the reaction CH3CH2I* → CH2CH2I* + H* on Ru(0001) precovered with 0.6 cymene per nm², 1.59 nm² cell, cymene: p-cymene
functional: rev-vdW-DF2
remark: this method missed its lab check on clean surfaces' barriers; any barrier to entering the layer is left out; the saddle is mainly another motion than the bond's breaking; a reactant or product has no intact minimum; further bonds break past the saddle
ETS relative to the gas-phase reactant: -1.15 eV

the reaction Ir(Me-amd)(CO)2* → Ir(CO)2* + Me-amd* on Ir(111) precovered with 11.2 Al per nm², 1.61 nm² cell, Me-amd: N,N'-dimethylacetamidinate
functional: RPBE//rev-vdW-DF2
remark: the surface itself rearranges; the search may have missed a lower arrangement of the layer
ETS relative to the gas-phase reactant: -1.98 eV

the reaction MoOCl3* → MoOCl2* + Cl* on Mo(110) precovered with 10.7 CO per nm², 1.12 nm² cell
functional: r2SCAN+rVV10//rev-vdW-DF2
remark: the same calculation in rev-vdW-DF2 missed its lab check on clean surfaces' barriers; the saddle has no imaginary mode on a rigid slab; the top lies below the separated reactants or products
ETS relative to the gas-phase reactant: -1.62 eV
change in apparent activation energy relative to the clean surface, both measured from the gas phase: 3.95 eV

reaction Rh(Me-amd)(CO)2* → Rh(Me-amd)(CO)* + CO* on Rh(111) precovered with 7.6 CO per nm², 1.57 nm² cell, Me-amd: N,N'-dimethylacetamidinate
functional: r2SCAN+rVV10//rev-vdW-DF2
remark: the same calculation in rev-vdW-DF2 missed its lab check on clean surfaces' barriers; any barrier to entering the layer is left out; the slab's lower magnetic state isn't used
ETS relative to the gas-phase reactant: -3.30 eV